Simulation summary

Task: estimate the HSEsol result for BeK₂As₂ (No. 15).
Answer: theoretical Eg (direct) 1.89 eV, ρ 3.04 g cm⁻³ and energy relative to competing phases 100 meV atom⁻¹

Task: estimate the r²SCAN result for LiBeSO₄F (No. 9).
Answer: theoretical Eg (direct) 7.71 eV

Task: estimate the r²SCAN result for Na3AuO3 (P42/mnm).
Answer: theoretical Eg (direct) 2.42 eV

Task: estimate the HSE06 result for AlBaSbO (No. 186).
Answer: theoretical Eg (direct) 2.43 eV